DFT results

Within LC-ωPBE, an N dangling bond with three Ga back bonds close to the interface of Si3N4 on (1-100) GaN (1.0 Å into the GaN from interface 2, total charge 0, reaction: N• + H2 → N-H + H) (remark: one path at one site in one model; the start was held apart, and is no minimum; not checked against measurements) is found to have an energy of the final state relative to the initial state of -1.24 eV.